Simulation summary

| crystal | space group | case | functional | remark | formation energy (EF = Eg/2) [eV] |
|---|---|---|---|---|---|
| Bi2O2(SeO4) | No. 68 | Bi vacancy (VBi), assuming phase equilibrium with the bulk decomposition products | r²SCAN with HSE06 band edges | further charges may be stable | 1.47 |